Computed values

Within HSE06, the cubic silver oxide (111) surface (Pn-3m) (11.1 Å thick) is found to have a valence band maximum below the vacuum level of 5.83 eV.
Within PBE+D3(BJ), the (11-20) surface of RbLaCl4 (R-3m) (5.1 Å film) is found to have a valence band maximum below the vacuum level of 6.74 eV.
the Ag$_{2}$AsKO$_{4}$ (100) surface (I-42m) (14.7 Å thick) was studied in r2SCAN+D4, where its valence band maximum below the vacuum level equals 5.45 eV.
A (110) film of InSb (about 12 Å thick) was studied in r2SCAN, where its valence band maximum below the vacuum level equals 4.73 eV.
The (110) surface of MgCdTe2 (I-42d) (4.6 Å film) was studied in LDA, where its valence band maximum below the vacuum level equals 5.84 eV.
Within r2SCAN, the Ca$_{2}$N$_{2}$Zn (110) surface (I4/mmm) (10.0 Å thick) is found to have a valence band maximum below the vacuum level of 3.66 eV.
The (11-20) surface of wurtzite BeTe (P63mc) (16.0 Å film) was studied in PBEsol, where its valence band maximum below the vacuum level equals 5.25 eV.
the GaInN$_{2}$ (11-20) surface (P3m1) (5.0 Å thick) was studied in LDA, where its valence band maximum below the vacuum level equals 5.64 eV.
Within r2SCAN+D4, the Hg$_{3}$SeTe$_{4}$Zn$_{2}$ (11-20) surface (R3m) (6.6 Å thick) is found to have a valence band maximum below the vacuum level of 5.29 eV.
Within HSE06@PBE, the Ge$_{2}$Si (001) surface (Cmcm) (13.1 Å layer with hydrogen surface passivation) is found to have a valence band maximum below the vacuum level of 4.60 eV.
Within PBEsol, an atomically thin sheet of Ge$_{2}$Se$_{3}$Sn$_{2}$Te (Pm) (2-layer-thick film) (remark: doubtful) is found to have a valence band maximum below the vacuum level of 4.26 eV.
Within r2SCAN, an atomically thin sheet of Janus SSeSn (3-layer-thick film) (remark: doubtful) is found to have a valence band maximum below the vacuum level of 5.99 eV.
the Al$_{2}$AsP (11-20) surface (R3m) (9.9 Å thick) was studied in PBEsol, where its valence band maximum below the vacuum level equals 5.50 eV.
Within PBEsol, the (010) surface of TaNbO5 (Cm) (7.7 Å film) is found to have a valence band maximum below the vacuum level of 6.32 eV.
the α-beryllium oxide (10-10) surface (4.7 Å thick) was studied in LDA, where its valence band maximum below the vacuum level equals 6.68 eV.
Within PBE0@PBE, an atomically thin sheet of BrGe$_{2}$N (Pmn2$_{1}$) (1-layer) is found to have a valence band maximum below the vacuum level of 6.14 eV.